- Mg$_{2}$(BO$_{3}$)F (Pnma), sulfur dopant on a fluorine site (S$_{F}$): DFT-HSE06 (remark: further charges may be stable) (3+/+) thermodynamic transition level above the valence band edge 1.09 eV, (3+/+) thermodynamic transition level below the conduction band edge 5.45 eV, (+/0) thermodynamic transition level above the valence band edge 2.09 eV, (+/0) thermodynamic transition level below the conduction band edge 4.45 eV, (0/-) thermodynamic transition level above the valence band edge 2.35 eV, (0/-) thermodynamic transition level below the conduction band edge 4.19 eV
- SnF4 (I4/mmm), interstitial Li: DD-RSH-CAM (remark: further charges may be stable) (+/0) thermodynamic transition level above the valence band edge 8.94 eV, (+/0) thermodynamic transition level below the conduction band edge 0.59 eV
- SbAsTeSe$_{2}$ (R3m), nitrogen dopant on a tellurium site (N$_{Te}$): DFT-HSE06 (0/-) thermodynamic transition level above the valence band edge 0.00 eV, (0/-) thermodynamic transition level below the conduction band edge 0.48 eV
- kesterite copper zinc germanium sulfide, $\mathrm{V_{Cu}}$ defect, site 2c at 0 0.5 0.25: DFT-HSE06 (0/-) thermodynamic transition level above the valence band edge 0.07 eV, (0/-) thermodynamic transition level below the conduction band edge 1.83 eV